Calculated properties

[DD-RSH-CAM with spin-orbit coupling] Os2ZrSi (Fm-3m): calculated energy band gap = 0.64 eV
[HSE06 hybrid DFT] Gd7HfV7SiO32 (Cm): calculated energy band gap = 4.21 eV
[HSE06 hybrid DFT] LiGdHg7Zn7Se8S8 (Cm): calculated energy band gap = 1.33 eV
[HSE06+D3] TiMo2O7F2 (C2/c): calculated energy band gap = 3.05 eV